Simulation summary

PBE run on Zr₂InS₃ (zirconium indium sulfide) [P-3m1, No. 164] finished: DOS within ~0.2 eV of EF = 0.477 states/eV per atom
r2SCAN+D3(BJ) run on CdZn₃S₂Se₂ [R3m, No. 160], -1.2% biaxial strain parallel to (11-20) finished: strain energy per atom = 2.435 meV atom⁻¹, average of the two in-plane principal stresses (tension taken as positive) = -1.461 GPa